DFT results

ZrPtIn5 (P4/mmm), Fe substituting for Pt, 1 in 4 | r²SCAN+rVV10 | substitution energy E<sub>sub</sub>: 1.78 eV
La3Co3Sb (P63/m), Ge substituting for Sb, 1 in 4 | PET-OMat-S (machine-learned potential) | substitution energy E<sub>sub</sub>: 1.04 eV